First-principles data

1. L12 trinickel aluminide, magnesium on the nickel site (Mg$_\text{Ni}$), on 1 of 24 sublattice sites: HSE06 (remark: doubtful) substitutional energy 1.24 eV
2. NbWS$_{3}$Te in No. 6, neutral tungsten vacancy (V$_\text{W}$), vs. pure elements, 36 atoms/cell: PET-OMat-S (machine-learned potential) (remark: doubtful: it includes the strain energy of another functional's geometry) defect formation energy 4.21 eV
3. NbWO$_{4}$ in No. 109: r²SCAN+SOC electronic density of states near the Fermi level (within about 0.4 eV) 0.319 states/eV per atom
4. Ti2ZnAl3 in P63/mmc: PBEsol formation energy per atom -0.34 eV atom⁻¹
5. MnCu$_{2}$Ga in No. 225: PBEsol+DMFT maximum PM-phase persistent d-shell moment 3.355 μB, largest instantaneous d-shell magnetic moment 3.524 μB
6. 4H hexagonal silver, antimony on a lattice site (Sb$_\text{Ag}$) (site 1 of 2), on 1 of 36 sublattice sites: HSE06 (remark: doubtful) substitutional energy -0.15 eV
7. ZnCd$_{3}$Se$_{4}$ in No. 215, neutral cadmium on the zinc site (Cd$_\text{Zn}$), periodic cell with 32 atoms: PBE0@PBE theoretical largest E$_{g}$ near the Fermi energy 2.183 eV, theoretical electronic gap between occupied and empty levels 2.183 eV
8. LaPd2Ga in R-3m, (10-10) surface, 7.6 Å film: PBEsol γ$_{surf}$ 1.32 J/m^2
9. Zr$_{5}$Te$_{6}$ in No. 164, lead on the zirconium site (Pb$_\text{Zr}$) (site 4 of 4), on 1 of 15 sublattice sites: r2SCAN electronic density of states near the Fermi level (within about 0.4 eV) 0.574 states/eV per atom
10. indium bismuthide (100) surface in No. 129, slab thickness = 12.2 Å: LDA (remark: doubtful) electronic density of states near the Fermi level (within about 0.2 eV) 0.527 states/eV per atom
11. GaAl$_{2}$BP$_{4}$ (11-20) surface in No. 156, slab thickness = 3.7 Å: HSE06 electron affinity 3.66 eV
12. CsCu$_{4}$S$_{3}$ in No. 123, chlorine on the sulfur site (Cl$_\text{S}$) (8-fold site), x_Cl = 16.7%: LDA+SOC (remark: doubtful: the average over energy may be far from the value at the Fermi level itself, and can even change the other way) electronic density of states near the Fermi level (within about 0.4 eV) 0.407 states/eV per atom
13. CeCrS$_{3}$ (010) surface in No. 62, slab thickness = 3.7 Å: PBEsol (remark: doubtful) magnetization M 0.60 μ_B/atom
14. lutetium monosilicide in No. 11: PET-MAD-S 1.6 (machine-learned potential) bulk modulus 92 GPa
15. Pd3Sn2S2 in I213, neutral Sn interstitial, 28-atom cell: WC electronic density of states near the Fermi level (within about 0.4 eV) 0.356 states/eV per atom
16. Cr$_{2}$NiB$_{2}$ in No. 71: LDA electronic density of states near the Fermi level (within about 0.2 eV) 0.579 states/eV per atom
17. HfSTe in No. 11, neutral interstitial copper atom (Cu$_\text{i}$), periodic cell with 24 atoms: HSE06+D3(BJ) theoretical largest E$_{g}$ near the Fermi energy 0.207 eV, theoretical electronic gap between occupied and empty levels 0.000 eV
18. Ba$_{2}$GaAl in No. 160, neutral gallium on the aluminum site (Ga$_\text{Al}$), vs. pure elements, 28 atoms/cell: MACE-MPA-0 (machine-learned potential) defect formation energy -0.37 eV
19. Y$_{2}$ZrO$_{5}$ in No. 15, neutral yttrium vacancy (V$_\text{Y}$), periodic cell with 32 atoms: r²SCAN+D3(BJ) theoretical largest E$_{g}$ near the Fermi energy 3.554 eV, theoretical electronic gap between occupied and empty levels 0.498 eV
20. BaPtZn in No. 187: r2SCAN electronic density of states near the Fermi level (within about 0.2 eV) 0.344 states/eV per atom, ⟨v$_{F}$⟩ 5.730 10⁵ m/s
21. AgCd3PS6 in Cc, neutral Li interstitial, 44-atom cell: r2SCAN greatest distance moved by any host atom 0.355 Å
22. Ta$_{2}$AuAl (110) surface in No. 99, slab thickness = 6.0 Å: EAM (force field) γ$_{surf}$ 1.37 J/m^2
23. LaRhPF (101) surface in No. 129, slab thickness = 10.7 Å: r²SCAN+SOC (remark: doubtful: it includes the strain energy of another functional's geometry) γ$_{surf}$ 1.07 J/m^2
24. CdCa$_{4}$O$_{5}$ in No. 12: r2SCAN (remark: doubtful) directionally averaged hole effective mass (harmonic mean) 1.840 m_e